HSE06 ΔSCF on r²SCAN geometries run on hexagonal La2O3, Va_La–Zr_La, charge -2, atom: O with 1 Zr at 2.08 Å and 3 La at 2.48 to 2.92 Å, 2.1 Å from the defect (remark: such values missed their lab check) finished: ΔE_B(O 1s) relative to the same site in the perfect lattice = -0.05 eV, ΔE_B(O 1s) relative to the perfect-crystal O site average = -0.31 eV
PBEsol ΔSCF on HSE06 geometries run on SiO2/4H-SiC(11-20) interface, O atom (bonded to 1 H at 1.00 Å, 1 C at 1.49 Å and 1 Si at 1.90 Å; bonded to the added H; 0.6 Å into the amorphous SiO2 from the interface) at an O vacancy with added H (charge +1; 0.7 Å into the amorphous SiO2 from the interface) in a stack (remark: atoms' shifts narrowly missed their lab check; one small model of the interface; the passivant doesn't stay bonded at the defect) finished: O 1s binding energy shift relative to the average inside the defect-free amorphous SiO2 = 2.02 eV, initial-state (IS) core-level shift ΔE_IS of O 1s, with the mean binding energy inside the defect-free amorphous SiO2 taken as zero = 3.17 eV, O 1s binding energy shift arising from final-state effects, relative to the average line inside the amorphous SiO2 in the absence of the defect = -1.15 eV